Simulation summary

Compound & Space group & System & Functional & Cell volume per atom [A^3/atom] \\
\hline
GaHg$_{2}$AgS$_{4}$ & I$\bar{4}$2m & - & PET-OMat-S (machine-learned potential) & 24.5 \\
SiSn & P$\bar{6}$m2 & under 0.5 GPa & DFT-PBEsol & 26.6 \\